Computed values

Q: What does r2SCAN meta-GGA give for Ta6WFe6 (R-3m)?
A: The bulk modulus K is 210 GPa.

Task: estimate the r2SCAN meta-GGA result for Pt3In2 (Pnma).
Answer: bulk modulus K 159 GPa

Q: What does r2SCAN meta-GGA give for TlCa3InTe4 (P3m1)?
A: The bulk modulus K is 29 GPa.

Task: estimate the r2SCAN+U result for AgFe(CO3)(SeO3) (R3).
Answer: bulk modulus K 85 GPa

Q: What does r2SCAN meta-GGA give for TaNiPt (Ama2)?
A: The bulk modulus K is 250 GPa.

Task: estimate the r2SCAN meta-GGA result for ZrGe2 (P6_222).
Answer: bulk modulus K 120 GPa

Q: What does r2SCAN meta-GGA give for ZrRh2 (Pnma)?
A: The bulk modulus K is 203 GPa.

Task: estimate the r2SCAN meta-GGA result for ScHf6N9 (C2/m).
Answer: bulk modulus K 242 GPa

Q: What does r2SCAN meta-GGA give for BaMg2(AsO4)2 (R-3)?
A: The bulk modulus K is 65 GPa.

Task: estimate the r2SCAN meta-GGA result for CaY2HfTe6 (C2/m).
Answer: bulk modulus K 22 GPa

Q: What does r2SCAN meta-GGA give for Nb4V6Pt5B18 (P-3m1)?
A: The bulk modulus K is 274 GPa.

Q: What does r2SCAN meta-GGA give for SrCa2SnTe4 (Pmm2)?
A: The bulk modulus K is 36 GPa.